[PET-OMAD-S (machine-learned potential)] Li2GeMoN4 (I-4, tetragonal), -1% (001) biaxial strain: volume = 11.6 A^3/atom
[WC] Ca3Ag2Zn2P4 (P-3m1, trigonal): DOS near EF (about ±0.4 eV) = 0.100 states/eV per atom